Calculated properties

At the RPBE at r²SCAN's lattice level, Al on Hf's site next to interstitial H in HfZrO4 (Pc) (polar orthorhombic phase, Hf and Zr in alternate (001) planes, charge -2, C1 symmetry) shows a bond length H-Zr (at the defect, 96-site cell, one k-point) of 1.968 Å.

At the ωB97M-V//r²SCAN+rVV10 level, GaCl adsorbed on α-cristobalite SiO2(101) with 4.9 single silanols per nm² (coverage 0.61 per nm², intact) (remark: the same calculation in r2SCAN+rVV10 missed its lab check) shows an adsorption energy (negative if bound) of -0.65 eV.

At the HISS level, F on O's site in amorphous In-Zn oxide (In:Zn = 2:1) (at an O site originally bonded to In at 2.13 Å, In at 2.17 Å, In at 2.18 Å, In at 2.24 Å, Fermi level at the conduction band minimum, against ½F2 and ½O2) (remark: a learned potential made the glass; not checked against measurements; one site in one model) shows a formation energy (charge +1) of -1.23 eV.

According to r²SCAN on HSE06 geometries, F incorporated on the O sublattice (F(O)) in monoclinic HfO2 (P21/c) (charge 0, spin 1/2, on the O site with 3 Hf at a mean 2.08 Å, about C1 symmetry, nucleus: Hf with 7 O at 2.04 to 2.26 Å, 5.66 Å from the atom with the most spin) (remark: hardly checked against measurements for such a metal; the orbital term is left out, and may be large; the isotropic part lacks core polarization) has an isotropic ¹⁷⁷Hf hyperfine coupling a of 15.8 MHz and an axial ¹⁷⁷Hf hyperfine coupling b (A∥ = a + 2b) of -0.42 MHz.

At the GGA-PBEsol level, interstitial H at the coincidence interface of B20 CoSi(001) with TiN(001) (one solute per 0.77 nm² of interface, lattice-matched at 4:9 surface cells with a 0° twist, mismatch strain of -2.4% and -2.4% taken up by TiN) (remark: not checked against measurements; an idealized interface, with no sites tried inside the TiN; the interface was relaxed in a higher electronic state) shows a segregation energy from an interstitial site in bulk CoSi (negative if bound) (most stable site) of -0.65 eV.

At the RPBE//rev-vdW-DF2 level, the elementary step Ir(CH2CHCH2)(CO)2* → Ir(CO)2* + CH2CHCH2* on IrAl(110) with mixed Al/Ir termination shows an activation barrier from the adsorbed reactant of 1.11 eV.

According to r²SCAN (VASP), Si on In's site at the intrinsic stacking fault on (111) in cubic InP (F-43m) (charge state +1) has a Bader charge of Si (on the site nearest the fault plane) of 1.8 e, a shortest Si-P distance (on the site nearest the fault plane) of 2.307 Å, a displacement of Si off its site (on the site nearest the fault plane) of 0.01 Å, a Bader charge of Si (far from the fault) of 1.8 e, a shortest Si-P distance (far from the fault) of 2.307 Å and a displacement of Si off its site (far from the fault) of 0.00 Å.

At the RPBE//rev-vdW-DF2 level, MoOI* on tetragonal MoSi2(110) (Mo/Si termination) (remark: the same calculation in rev-vdW-DF2 missed its lab check) shows an adsorption energy (negative if bound) of -4.23 eV and a formation energy (against Mo(s), HI(g), H2O(g) and H2(g)) of -1.52 eV.

According to GGA-PBEsol, the hcp Ru(0001) / 2 atomic planes of hcp Ti(0001) / hcp Ru(0001) junction (bottom/middle/top, surface cell ratio 16:13:16, ε_max = 1.5%, in-plane rotation of close-packed rows between adjacent crystals 14° (lower interface), 14° (upper interface)) (remark: the same calculation in r2SCAN missed its lab check; an idealized interface; a layer is distorted or partly rebuilt) has a work of adhesion (between the Ti and the upper Ru) of 5.24 J/m².

According to r²SCAN-D4/SMD//B3LYP-D4 with no outer waters, the aqueous conversion of [Ru(C3H2O4)(H2O)4] (octahedral, singlet, ligand bound by 2 carboxyl O) to [Ru(C3H2O4)(H2O)5] (octahedral, singlet, ligand bound by 1 carboxyl O) (balanced by liquid water; ligand, in any protonation state: malonate) (remark: not checked against measurements) has a standard Gibbs energy change at 25 °C of 15.8 kJ/mol.

According to r²SCAN + spin-orbit coupling + Boltzmann transport with a constant mean free path, rhombohedral InP3 (R-3m) (DFT-r2SCAN optimised crystal structure) (remark: the same calculation in r2SCAN missed its lab check; the mean Hall coefficient's sign depends on the scattering that is assumed) has an ordinary weak-field Hall coefficient at 295 K (negative if electron-like) (field along a) of 14.9 ×10⁻¹⁰ m³/C, an ordinary weak-field Hall coefficient at 295 K (negative if electron-like) (field along c) of 17.7 ×10⁻¹⁰ m³/C and an ordinary weak-field Hall coefficient at 295 K (negative if electron-like) (averaged over directions) of 15.8 ×10⁻¹⁰ m³/C.

According to PBE0-D3(BJ)/SMD//B3LYP-D4, Si–H bond rupture in aqueous medium with F⁻ as the etching species (SiGe represented by the cluster Si(GeH3)(OH)2–H) (3 extra explicit H2O, [etchant] = 1 M, associative pathway) (remark: this method missed its lab check) has a Gibbs energy barrier at 25 °C (largest rise from the reactants or any minimum reached first) of 66.9 kJ/mol and a log10 of the Eyring rate per bond in s⁻¹ (25 °C, 1 mol/L of etchant) of 1.1.

According to rev-vdW-DF2, the Mo(110)-mediated dissociation MoO((CH3)3CN)_ad → Mo((CH3)3CN)_ad + O_ad (remark: the saddle has no imaginary mode on a rigid slab; the barrier may be too low, as DFT didn't follow the whole path; an earlier saddle may be higher) has a Mo-O distance in the transition state (breaking bond) of 3.02 Å, a net Bader charge on the adsorbate in the transition state of -1.66 e and a zero-point correction to the forward barrier of -0.02 eV.

According to LAK on r²SCAN geometries, an O atom (bonded to 1 Ga and 2 Zn; 3.81 Å from the defect) at an O vacancy (charge 0; the missing O was bonded to 1 In, 2 Ga and 1 Zn; nearest metals Zn at 1.5 Å, Ga at 1.7 Å, Ga at 2.3 Å, In at 2.4 Å and Ga at 3.7 Å) in amorphous InGaZnO4 with a low mass density of 5.53 g cm⁻³ (remark: such values missed their lab check; a learned potential made the glass; the sign means little, as η is near 1) has a quadrupole coupling C_Q of ¹⁷O of -3.48 MHz.

According to rev-vdW-DF2, the elementary step *NH → *H + *N on the Al-terminated (110) surface of Al3Ti has a N-H distance in the transition state (breaking bond) of 1.54 Å, a magnitude of the transition state's imaginary frequency (rigid slab) of 1288 cm-1, a net Bader charge on the adsorbate in the transition state of -2.12 e and a zero-point correction to the forward barrier of -0.18 eV.

According to HSE06 on r²SCAN geometries, an O atom (bonded to 3 In at 2.04 to 2.09 Å) in In2O3 in the amorphous phase (non-defective cell, melt-quench realization 2) (remark: such values missed their lab check; a learned potential made the glass) has a quadrupole coupling C_Q of ¹⁷O of 5.66 MHz.

According to LDA, perovskite LaLuO3 ((001) film at 0% biaxial strain, space group Pnma, pseudocubic axes a ≤ b, single domain at 0 K and fixed strain) (remark: not checked against measurements) has a lowest principal static permittivity of 25.2, a middle principal static permittivity of 28.6 and a highest principal static permittivity of 34.1.

According to rev-vdW-DF2//r²SCAN+rVV10, the etch step *RuCl3 + *Cl → RuCl4(g) (the Ru is an adatom, and takes Cl from the terrace) on Ru(0001) whose terrace holds 6.0 Cl atoms per nm² (A = 1.01 nm² per surface cell) (remark: not checked against measurements; a structure isn't fully relaxed; the open-shell product is less sure) has a reaction energy (to the separated products) of 4.50 eV and a desorption energy of the gaseous product of 4.91 eV.

At the ωB97M-V//ωB97X-D3(BJ) level, the gas-phase dissociation SnMeI⁻ → SnI + CH3⁻ (remark: not checked against measurements) shows a dissociation energy at 0 K of 3.64 eV.

According to scalar-relativistic LDA, an isolated neutral Pd–Xe atom pair (spin-polarized (unrestricted), lowest state found) (remark: unlike r2SCAN's) has a net number of unpaired spins (0.5 Å apart) of 0.00 and a net number of unpaired spins (0.7 Å apart) of 2.

According to r²SCAN-D4/SMD//B3LYP-D4, aqueous-phase scission of the silicon–oxygen bond in Si(OSiH3)2F-OSiH3 (a molecular model for SiO2) by the NH2O⁻ ion (3 extra explicit H2O, [etchant] = 1 M, associative pathway) (remark: this method missed its lab check) has a Gibbs energy of the reactant complex relative to the separated reactants (25 °C) of 22.8 kJ/mol, a Gibbs energy of the first transition state relative to the separated reactants (Si-O forms and H transfer, 25 °C) of 41.7 kJ/mol, a Gibbs energy of the first intermediate relative to the separated reactants (adduct, 25 °C) of -32.5 kJ/mol, a Gibbs energy of the second transition state relative to the separated reactants (Si-O forms, 25 °C) of 7.1 kJ/mol, a Gibbs energy of the second intermediate relative to the separated reactants (adduct, 25 °C) of -8.1 kJ/mol and a Gibbs energy of the third transition state relative to the separated reactants (Si-O breaks, 25 °C) of 18.7 kJ/mol.

At the r²SCAN level, a Ga atom (bonded to 5 O; 3.76 Å from the defect) at interstitial H (charge +1; as a hydroxyl; nearest metals Zn at 2.5 Å, Zn at 2.5 Å, Zn at 2.7 Å, Zn at 2.9 Å and Zn at 3.2 Å) in amorphous Ga-Zn mixed oxide with a molar Ga-to-Zn ratio of 1:2 (remark: such values missed their lab check; a learned potential made the glass; includes a lasting rearrangement of the glass) shows a quadrupole coupling C_Q of ⁷¹Ga of -10.6 MHz and a field-gradient asymmetry η of 0.43.

At the r²SCAN+rVV10 level, HfO2 (polar orthorhombic Pca2₁) doped with Ca on 3.12% of the cation sublattice and charge-balanced by vacancies on 1.56% of O sites ((001) film, in-plane biaxial strain +1%, a single quasi-random Hf31CaO63 configuration) (remark: not checked against measurements) shows a lattice constant a of 5.288 Å, a lattice constant b of 5.071 Å and a lattice constant c of 5.033 Å.

At the transition-state theory on HSE06-D3(BJ)//r²SCAN+rVV10 level, the reaction Ru(dmbd)(CO)3 → Ru(dmbd)(CO)2* + CO (Ru(dmbd)(CO)3 = tricarbonyl(2,3-dimethylbutadiene)ruthenium) at a full inhibitor layer of butanal (bound by butanal → C4H8O*; 0.9 per nm²) on amorphous Si3N4 with surface densities of 4.3 NH2 and 4.3 NH per nm² (at a gas pressure of 10 Pa, in a 1.16 nm² simulation cell) (remark: not checked against measurements; a spectator ligand has slipped on or left its metal; from a constrained structure, not a true saddle; its edge-sharing tetrahedra may be unusually reactive; one patch of a glass that a learned potential made; the constraint may raise the top; the slab has a lower form; the true top may be higher; with estimated vibrations) shows a log10 of the net rate per site in s⁻¹, ignoring competing reactions (150 °C) of -13.1, a log10 of the net rate per site in s⁻¹, ignoring competing reactions (250 °C) of -10.6 and a log10 of the net rate per site in s⁻¹, ignoring competing reactions (350 °C) of -9.0.

At the GGA-PBEsol level, the band of the rock of CH3 bonded to N (mixed with the rock of CH3 bonded to C; the lower in wavenumber of 2 such; 4 modes per cell) at the reacting site after the step O-H* + Hf(NEtMe)4 → O-Hf(NEtMe)3* + HNEtMe on Si(100)-(2×1), with one OH and one H on each dimer, and every OH on the same side of the row (1.2 nm² cell) (remark: not checked against measurements; the product may have lower forms) shows an infrared intensity (per cell, field normal to the surface) of 0.7 km/mol.

According to scalar-relativistic Hartree-Fock, an isolated neutral As–Sr atom pair (lowest-energy state found, with respect to the isolated atoms) (remark: not checked against measurements) has an interaction energy (1.3 Å apart) of 51.87 eV, an interaction energy (1.4 Å apart) of 35.78 eV, an interaction energy (1.5 Å apart) of 24.99 eV, an interaction energy (1.6 Å apart) of 17.72 eV, an interaction energy (1.8 Å apart) of 9.292 eV and an interaction energy (2 Å apart) of 4.940 eV.

At the r²SCAN level, an O atom (bonded to 3 In and 1 Ga; 2.81 Å from the defect) at an O vacancy (charge 0; the missing O was bonded to 3 In and 1 Ga; nearest metals In at 1.7 Å, Ga at 1.7 Å, In at 2.6 Å, In at 2.8 Å and In at 3.5 Å) in amorphous 3:1:1 indium-gallium-zinc oxide (remark: such values missed their lab check; a learned potential made the glass) shows a quadrupole coupling C_Q of ¹⁷O of -2.82 MHz and a field-gradient asymmetry η of 0.77.

At the r²SCAN level, a Si-site vacancy (V(Si)) in tetragonal Ta2Si (I4/mcm) shows a relaxation volume (192-site supercell) of -6.4 Å³ and a distance from the vacant site to the nearest Si atom of 2.49 Å.

At the r²SCAN+rVV10//rev-vdW-DF2 level, the reaction HN(CH3)2(a) → N(CH3)2(a) + H(a) on PtSi(011), Si termination, b < a < c axis convention (remark: not checked against measurements) shows a reaction energy (each species adsorbed separately) of -0.50 eV.

According to r²SCAN-D4//ωB97X-D3(BJ), the gas-phase reaction e + SnOF → SnO + F⁺ + 2e (remark: not checked against measurements) has a thermochemical threshold energy at 0 K of 20.68 eV.

According to r²SCAN+rVV10, polar orthorhombic (Pca21) ZrO2 with Y on 6.25% of the cation sites and Nb on 6.25% of the cation sites (σ = 0, single SQS configuration, Zr28Y2Nb2O64) has a mean static permittivity (at fixed strain) of 26.0, a static permittivity along the long axis a (at fixed strain) of 22.1, a static permittivity along b (at fixed strain) of 28.1 and a static permittivity along the polar axis c (at fixed strain) of 28.0.

At the LAK on r²SCAN geometries level, an O atom (neighbours Ga at 1.90 Å (which has 4 O), Ga at 1.93 Å (4 O), Ga at 1.98 Å (4 O); 3.88 Å from the defect) at an O vacancy (charge +2; the missing O was bonded to 3 Ga; nearest metals Ga at 2.0 Å, Ga at 2.1 Å, Ga at 2.5 Å, In at 3.0 Å and Ga at 3.3 Å) in amorphous In-Ga mixed oxide with a molar In-to-Ga ratio of 1:5 (remark: such values missed their lab check; a learned potential made the glass) shows a quadrupole coupling C_Q of ¹⁷O of 2.82 MHz and a field-gradient asymmetry η of 0.68.